{"compound": "NaLuFeO3", "space_group": "Cmcm, orthorhombic", "method": "r²SCAN+U", "electron mass (along b) [m_e]": 0.60, "electron mass (along a) [m_e]": 0.69, "electron mass (along c) [m_e]": 0.80}
{"compound": "C13H7Cl3O3", "space_group": "P-1, triclinic", "method": "r²SCAN+rVV10", "electron mass (at 4° from b) [m_e]": 2.2, "electron mass (at 14° from the normal to the ab plane) [m_e]": 11}
{"compound": "In2UBr2Cl4", "space_group": "C2/m", "method": "r²SCAN+U", "electron mass (along b) [m_e]": 17, "electron mass (at 23° from the normal to the ab plane) [m_e]": 31}
{"compound": "Na2PaBr6", "space_group": "P-31c", "method": "r²SCAN+rVV10", "electron mass (along c) [m_e]": 42}
{"compound": "LiSrMoF6", "space_group": "P312, trigonal", "method": "r²SCAN+U", "electron mass (in the ab plane) [m_e]": 0.60, "electron mass (along c) [m_e]": 0.59}
{"compound": "Rb2PoTe3O12", "space_group": "R-3m, rhombohedral", "method": "r2SCAN meta-GGA", "electron mass (in the ab plane) [m_e]": 0.74, "electron mass (along c) [m_e]": 1.0}
{"compound": "VF4", "space_group": "P2_1/c, monoclinic", "method": "r²SCAN+U+rVV10", "electron mass (at 27° from the normal to the bc plane) [m_e]": 15, "electron mass (at 27° from c) [m_e]": 16, "electron mass (along b) [m_e]": 28}
{"compound": "Ba2AcUO6", "space_group": "P2_1/c, monoclinic", "method": "r²SCAN+U", "electron mass (at 10° from the normal to the ab plane) [m_e]": 1.5, "electron mass (along b) [m_e]": 2.6, "electron mass (at 10° from a) [m_e]": 3.4}
{"compound": "Cs2PaI5Br", "space_group": "I4mm, tetragonal", "method": "r²SCAN+rVV10", "electron mass (in the ab plane) [m_e]": 22, "electron mass (along c) [m_e]": 12}
{"compound": "BiSF", "space_group": "Pnma, orthorhombic", "method": "r²SCAN+rVV10", "electron mass (along b) [m_e]": 0.28, "electron mass (along a) [m_e]": 0.45, "electron mass (along c) [m_e]": 1.5}
{"compound": "PtAuF6", "space_group": "P-1, triclinic", "method": "r2SCAN meta-GGA", "electron mass (along [01−1]) [m_e]": 2.5, "electron mass (at 4° from [011]) [m_e]": 21}
{"compound": "FrKAu2", "space_group": "Amm2, orthorhombic", "method": "r2SCAN meta-GGA", "electron mass (along a) [m_e]": 0.098, "electron mass (along c) [m_e]": 0.35, "electron mass (along b) [m_e]": 0.49}
{"compound": "FeNpO4", "space_group": "P2_1/c, monoclinic", "method": "r²SCAN+U", "electron mass (along c) [m_e]": 1.7, "electron mass (along b) [m_e]": 2.2}
{"compound": "KCuI2Br6", "space_group": "P-1", "method": "r²SCAN+rVV10", "electron mass (at 2° from [11−1]) [m_e]": 0.69, "electron mass (at 20° from [1−10]) [m_e]": 1.4, "electron mass (at 27° from the normal to the bc plane) [m_e]": 25}
{"compound": "Fe3(BO3)F3", "space_group": "P6_3/m, hexagonal", "method": "r²SCAN+U", "electron mass (in the ab plane) [m_e]": 0.61, "electron mass (along c) [m_e]": 0.43}
{"compound": "GdOAt", "space_group": "P4/nmm, tetragonal", "method": "r²SCAN+rVV10", "electron mass (in the ab plane) [m_e]": 6.7, "electron mass (along c) [m_e]": 19}
{"compound": "RaZr(AsO4)2", "space_group": "C2/m, monoclinic", "method": "r2SCAN meta-GGA", "electron mass (along b) [m_e]": 0.63, "electron mass (along a) [m_e]": 1.1, "electron mass (normal to the ab plane) [m_e]": 50}
{"compound": "RbTlCl2", "space_group": "P4/mmm", "method": "r²SCAN+rVV10", "electron mass (in the ab plane) [m_e]": 0.37, "electron mass (along c) [m_e]": 0.21}
{"compound": "FrK2CrO4", "space_group": "I-42m, tetragonal", "method": "r²SCAN+U", "electron mass (in the ab plane) [m_e]": 2.3, "electron mass (along c) [m_e]": 4.2}
{"compound": "MgAu2HF11", "space_group": "P2_1/c, monoclinic", "method": "r²SCAN+rVV10", "electron mass (at 2° from a) [m_e]": 4.3, "electron mass (along b) [m_e]": 29, "electron mass (at 2° from the normal to the ab plane) [m_e]": 43}
{"compound": "CsLi3Y2S5", "space_group": "Cmcm, orthorhombic", "method": "r2SCAN meta-GGA", "electron mass (along a) [m_e]": 0.33, "electron mass (along c) [m_e]": 2.3, "electron mass (along b) [m_e]": 3.9}
{"compound": "WSb3(PO4)6", "space_group": "R3", "method": "r²SCAN+U", "electron mass (in the ab plane) [m_e]": 2.7, "electron mass (along c) [m_e]": 2.5}
{"compound": "DyWO4Br", "space_group": "P-1", "method": "r2SCAN meta-GGA", "electron mass (at 23° from [1−11]) [m_e]": 1.3, "electron mass (at 19° from the normal to the bc plane) [m_e]": 1.8, "electron mass (at 9° from [011]) [m_e]": 2.1}
{"compound": "Zn2MnV3O8", "space_group": "C2/m", "method": "r²SCAN+U", "electron mass (at 6° from c) [m_e]": 1.0, "electron mass (along b) [m_e]": 1.1, "electron mass (at 6° from the normal to the bc plane) [m_e]": 2.8}
{"compound": "Na3Sr3AlP4", "space_group": "P6_3mc, hexagonal", "method": "r²SCAN+rVV10", "electron mass (in the ab plane) [m_e]": 0.34, "electron mass (along c) [m_e]": 0.44}
{"compound": "Na3Mg2SbS6", "space_group": "C2/m, monoclinic", "method": "r2SCAN meta-GGA", "electron mass (at 8° from the normal to the bc plane) [m_e]": 0.72, "electron mass (along b) [m_e]": 1.1, "electron mass (at 8° from c) [m_e]": 2.1}
{"compound": "C2H3Cl3", "space_group": "Pnma, orthorhombic", "method": "r²SCAN+rVV10", "electron mass (along c) [m_e]": 1.2, "electron mass (along b) [m_e]": 1.4, "electron mass (along a) [m_e]": 2.8}
{"compound": "RbPaCl5", "space_group": "C2/c, monoclinic", "method": "r²SCAN+rVV10", "electron mass (along c) [m_e]": 11}
{"compound": "KAsF6", "space_group": "R-3m, rhombohedral", "method": "r2SCAN meta-GGA", "electron mass (in the ab plane) [m_e]": 0.90, "electron mass (along c) [m_e]": 0.88}
{"compound": "CsHSO4", "space_group": "P2_1/c, monoclinic", "method": "r2SCAN meta-GGA", "electron mass (at 4° from c) [m_e]": 0.47, "electron mass (along b) [m_e]": 0.52, "electron mass (at 4° from the normal to the bc plane) [m_e]": 0.53}
{"compound": "YGeSbO5", "space_group": "Pbca, orthorhombic", "method": "r2SCAN meta-GGA", "electron mass (along b) [m_e]": 0.59, "electron mass (along c) [m_e]": 0.61, "electron mass (along a) [m_e]": 0.69}
{"compound": "K2BaHgCl6", "space_group": "R3, rhombohedral", "method": "r²SCAN+rVV10", "electron mass (in the ab plane) [m_e]": 1.2, "electron mass (along c) [m_e]": 1.2}